r2SCAN meta-GGA gives NaPSe3 (C2/m) a theoretical bandgap of 1.49 eV.
DFT (PBEsol) predicts that CrB-type VB (Cmcm) (-2.4% uniaxial strain along [010]) has a wavenumber of the lowest-lying optical phonon at the Brillouin zone centre (negative if imaginary) of 287.9 1/cm.
r2SCAN meta-GGA gives GeSiS4 (I-4) an electron effective mass of 0.94 m₀.
r2SCAN+rVV10 gives Cd2Hg3Zn3S8 (P3m1) an average volume per atom of 23.0 Å^3/atom.
DFT (PBEsol) gives Pt2Rh (P-3m1) an electrical resistivity at 300 K of 9.0 micro-ohm cm.
r2SCAN meta-GGA predicts that Ag2LaSrSi2 (P-3m1) (on the lattice of SrLaAg2Ge2) has a mean nearest-neighbour distance of 2.840 angstrom and a mean Si-site bond distance (CN = 3) of 2.596 angstrom.
PBEsol+SOC gives RuRb2ClBr5 (I4mm) (on the lattice of Cs2RuClBr5) a theoretical bandgap of 0.00 eV.
r2SCAN meta-GGA gives Ga3B4P7 (I-4m2) (-3% biaxial strain in the (100) plane, other dimensions held) a mean nearest-neighbour distance of 2.043 angstrom, a smallest first-neighbour distance of boron of 1.981 angstrom and a maximum first-shell B–neighbour separation r_max of 2.022 angstrom.
r2SCAN meta-GGA gives Hg2Pb3Se3Te2 (Cm) (remark: doubtful: this method may have relaxed the cell to another structure than the given one) an electron effective mass of 0.22 m₀.
HSE06 hybrid DFT gives BSi2P (I-42d) (at 8 GPa) (remark: without LO-TO splitting) a top zone-centre optical mode of 835 1/cm.
SG4 gives Li3Cs2At5 (C2/m) a theoretical bandgap of 2.78 eV.
DFT (PBEsol) gives wurtz-kesterite ZnCu2SiS4 (-1% uniaxial strain along [100]) an energy difference ΔE with respect to the unstrained lattice of 0.837 meV/atom and a longitudinal stress in uniaxial tension (+) or compression (−) of -1.526 GPa.
PET-OMat-S (machine-learned potential) predicts that CrRb2H5 (P4/mmm) (remark: not the ground state) has a ΔHf of -0.12 eV atom⁻¹.
DFT (PBEsol) gives BiMgBaF (P4/nmm) a ΔHf of -1.91 eV atom⁻¹.
HSE06 hybrid DFT predicts that L12 Pt3Fe (+3% uniaxial strain along [110]) (remark: not the ground state; without LO-TO splitting) has a top zone-centre optical mode of 190 1/cm.
r2SCAN meta-GGA gives PdCu3 (I4/mmm) a wavenumber of the lowest-lying optical phonon at the Brillouin zone centre (negative if imaginary) of 148.2 1/cm, a phonon contribution to the basal-plane electrical resistivity at 300 K of 2.306 micro-ohm cm, a c-axis resistivity due to electron-phonon scattering at 300 K of 1.946 micro-ohm cm, an electron-phonon interaction constant lambda of 0.106 and an electron mean free path at 300 K of 41.53 nm.